Calculated properties

r²SCAN+U run on CoCr3O6 (R-3, no. 148) finished: calculated E_g = 2.46 eV
DFT-r2SCAN run on BaCo5Sb3 (Cmcm, no. 63), nonmagnetic calculation finished: calculated E_g = 0.00 eV
r²SCAN+rVV10 run on TlAl3Te5 (Cmc21, no. 36) finished: calculated E_g = 1.00 eV
DFT-PBE run on B2 TiOs (Pm-3m) finished: calculated E_g = 0.00 eV [experiment: band gap = 0 eV (B2, a metal, no gap)]